DFT results

Zn adatom on a free-standing 1T-HfS2 monolayer with a nearest-neighbour S divacancy across the layer, one vacancy in the top and one in the bottom face / HSE06+rVV10 on r²SCAN+rVV10 geometries (remark: the same calculation in r2SCAN+rVV10 missed its lab check) / most favourable site energy, adatom on the perfect sheet taken as zero: -0.95 eV
single Nb atom on suspended single-layer 1T-HfSe2 with one V_Se in the top face / rev-vdW-DF2 on r²SCAN+rVV10 geometries (remark: the same calculation in r2SCAN+rVV10 missed its lab check) / most favourable site energy, adatom on the perfect sheet taken as zero: -0.30 eV
single C atom on suspended single-layer h-BN containing a double vacancy / r²SCAN+rVV10 (remark: barely checked against measurements) / energy of the most stable site referenced to the pristine-sheet adatom: -8.25 eV
single selenium atom on a suspended single-layer 1H-WS2 membrane with one sulfur atom missing from its upper side / r²SCAN+rVV10 (remark: r2SCAN+rVV10 missed the one such barrier measured; bonds of the sheet break open; the guest pulls one of the sheet's atoms from its place) / TS energy for passing through the layer relative to the pristine-layer adatom: 4.38 eV
single Pt atom on suspended 1H-MoS2 monolayer with a nearest opposite-face pair of S vacancies at 6% biaxial tension / RPBE on r²SCAN+rVV10 geometries (remark: the same calculation in r2SCAN+rVV10 missed its lab check) / most favourable site energy, adatom on the perfect sheet taken as zero: -2.73 eV / energy at the top of the pass-through path measured from the adatom state on the pristine monolayer: -2.79 eV